Simulation summary

Al cluster with 5 atoms on Cu(100), energetically preferred flat adsorption geometry; r2SCAN+rVV10; shortest Al-Al distance in the cluster 2.61 Å; d_min to surface Cu 2.41 Å; ms of the cluster (Hirshfeld, net) 0.0 μ_B; adhesion energy of the cluster to the support, without cluster relaxation energy (positive = attractive) 11.66 eV
Al_6 on α-cristobalite SiO2(101) with 4.9 F/nm², energetically preferred flat adsorption geometry; r2SCAN+rVV10 (remark: the flat form isn't level); shortest Al-Al distance in the cluster 2.48 Å; d_min to surface F 3.02 Å; ms of the cluster (Hirshfeld, net) 0.1 μ_B; adhesion energy of the cluster to the support, without cluster relaxation energy (positive = attractive) 0.47 eV